With MS2, we obtain for chalcopyrite copper aluminum sulfide a bulk modulus of 88 GPa. When it is measured, the bulk modulus is 94 GPa (chalcopyrite).